vdW-DF3-opt1 predicts that monoclinic ordered Zn0.625Cd0.375S0.25Se0.5Te0.25 (No. 8) (remark: doubtful: it includes the strain energy of another functional's geometry) has an excess enthalpy over a mechanical mixture of Amm2 Cd4SSe2Te and Amm2 Zn4SSe2Te of 17.06 meV atom⁻¹.

PBEsol+D3(BJ) gives orthorhombic ordered Zn0.25Cd0.75S0.25Se0.5Te0.25 (No. 38) (remark: doubtful: it includes the strain energy of another functional's geometry) an excess enthalpy over a mechanical mixture of Amm2 Cd4SSe2Te and Amm2 Zn4SSe2Te of 39.92 meV atom⁻¹.